Computed values

hydroxylated monoclinic HfO2(-111), with 2.3 terminal OH and 2.3 bridging OH per nm², reaction MoO2Cl2 → MoO2Cl* + Cl* at a full inhibitor layer of butanethiol (bound by BuSH + OH* → C4H9S* + H2O; 3.8 per nm²), 1.31 nm² cell by optB88-vdW//r2SCAN+rVV10 (remark: not checked against measurements; the top may be a constrained point on the way into the layer; the top of the way in, as none of the reaction's own was located) => transition-state energy (relative to the separated reactants) -0.48 eV
clean Ru(10$\bar{1}$0), reaction Ru(EtCp)2 → C14H17Ru* + H* (by C-H scission; Ru(EtCp)2 = bis(ethylcyclopentadienyl)ruthenium) at a full inhibitor layer of (dimethylamino)trimethylsilane (bound by SiMe3(NMe2) → SiC5H14N* + ½ H2; 2.2 per nm²), less one molecule per cell,, A = 0.92 nm² per cell by rev-vdW-DF2//r2SCAN+rVV10 (remark: not checked against measurements; its electronic state is in doubt; r2SCAN+rVV10's magnetism here may be an artefact) => transition-state energy (relative to the separated reactants) -0.40 eV, shift of the transition-state energy by the inhibitor (inhibited less uninhibited surface, each at its best site) 2.87 eV, reaction energy (from the separated reactants to the adsorbed products) -1.38 eV
clean Cu(111), reaction AlH3(NMe3) → AlH2(NMe3)* + H* (AlH3(NMe3) = trihydrido(trimethylamine)aluminium) at a full inhibitor layer of butanethiol (bound by BuSH → C4H9S* + ½ H2; 6.1 per nm²), A = 1.48 nm² per cell by optB88-vdW//r2SCAN+rVV10 (remark: not checked against measurements; a surface atom is drawn up, over an unknown barrier; from a constrained structure, not a true saddle) => transition-state energy (relative to the separated reactants) 2.79 eV, activation barrier (from the adsorbed state) 3.19 eV
amorphous SiO$_2$ surface with an OH density of 4.1 nm⁻², reaction O-[C10H23Si]* + HfCp(NMe2)3 → O-Hf(C5H5)(NMe2)2* + [C10H23Si]NMe2 (HfCp(NMe2)3 = (cyclopentadienyl)tris(dimethylamido)hafnium) at a full inhibitor layer of (dimethylamino)dimethyl(octyl)silane (bound by SiMe2(nOct)(NMe2) + H* → SiC10H23* + C2H7N; 2.8 per nm²), less one molecule per cell,, A = 1.45 nm² per cell by optB88-vdW//r2SCAN+rVV10 (remark: not checked against measurements; one patch of a glass that a learned potential made; the reference layer relaxed to a lower form; the slab has a lower form) => transition-state energy (relative to the separated reactants) 1.76 eV, activation barrier (from the adsorbed state) 2.98 eV, reaction energy (from the separated reactants to the adsorbed products) 0.54 eV, reaction energy (from the separated reactants to the separated products) 0.11 eV
clean W(110), reaction HfCp(NMe2)3 → Hf(C5H5)(NMe2)2* + NMe2* (HfCp(NMe2)3 = (cyclopentadienyl)tris(dimethylamido)hafnium) at a full inhibitor layer of 1-octanethiol (bound by OctSH → C8H17S* + ½ H2; 6.1 per nm²), less one molecule per cell,, A = 1.48 nm² per cell by r2SCAN+rVV10 (remark: not checked against measurements; from a constrained structure, not a true saddle; the inhibitors move aside, over an unknown barrier) => transition-state energy (relative to the separated reactants) 8.14 eV, activation barrier (from the adsorbed state) 8.74 eV, shift of the transition-state energy by the inhibitor (inhibited less uninhibited surface, each at its best site) 11.11 eV
bare TiN(100) surface, reaction Mo(CO)6 → Mo(CO)5* + CO* at a full inhibitor layer of hexanethiol (bound by HexSH → C6H13S* + ½ H2; 5.6 per nm²), less one molecule per cell,, A = 1.78 nm² per cell by rev-vdW-DF2//r2SCAN+rVV10 (remark: not checked against measurements; from a constrained structure, not a true saddle) => transition-state energy (relative to the separated reactants) 6.38 eV, activation barrier (from the adsorbed state) 6.81 eV, shift of the transition-state energy by the inhibitor (inhibited less uninhibited surface, each at its best site) 6.95 eV
clean Mo(110), reaction MoF6 → MoF5* + F* at a full inhibitor layer of butanethiol (bound by BuSH → C4H9S* + ½ H2; 5.9 per nm²), A = 1.54 nm² per cell by rev-vdW-DF2//r2SCAN+rVV10 (remark: not checked against measurements; the inhibitors move aside, over an unknown barrier; the top may be a constrained point on the way into the layer) => transition-state energy (relative to the separated reactants) 0.46 eV, shift of the transition-state energy by the inhibitor (inhibited less uninhibited surface, each at its best site) 3.00 eV
amorphous Al2O3 with 7.2 F per nm², reaction Mo(PhEt)2 → Mo(PhEt)* + PhEt (Mo(PhEt)2 = bis(ethylbenzene)molybdenum), 2.22 nm² cell by r2SCAN+rVV10 (remark: this method missed its lab check on barriers; a higher saddle may lie on the way; a lower path may exist; a structure isn't fully relaxed; one patch of a glass that a learned potential made; the saddle covers only part of the step; the slab has a lower form) => transition-state energy (relative to the separated reactants) 1.03 eV
bare NiAl(110) surface, reaction [C4H9S]* + Ru(EtCp)2 → EtCp* + [C4H9S]Ru(EtCp) (Ru(EtCp)2 = bis(ethylcyclopentadienyl)ruthenium) at a full inhibitor layer of butanethiol (bound by BuSH → C4H9S* + ½ H2; 6.5 per nm²), A = 0.92 nm² per cell by r2SCAN+rVV10 (remark: not checked against measurements; a surface atom is drawn up, over an unknown barrier; an inhibitor lifts off the surface, over an unknown barrier; from a constrained structure, not a true saddle) => transition-state energy (relative to the separated reactants) 4.81 eV
wurtzite CoO(0001) with 5.7 bridging OH per nm² (a model of native cobalt oxide), reaction O-[C4H12NSi]* + Hf(NMe2)4 → O-Hf(NMe2)3* + [C4H12NSi]NMe2 (Hf(NMe2)4 = tetrakis(dimethylamido)hafnium) at a full inhibitor layer of bis(dimethylamino)dimethylsilane (bound by SiMe2(NMe2)2 + H* → SiC4H12N* + C2H7N; 2.8 per nm²), A = 1.40 nm² per cell by rev-vdW-DF2//r2SCAN+rVV10 (remark: not checked against measurements; from a constrained structure, not a true saddle; other bonds change too; this method nearly closes the oxide's gap) => transition-state energy (relative to the separated reactants) 4.03 eV, activation barrier (from the adsorbed state) 4.61 eV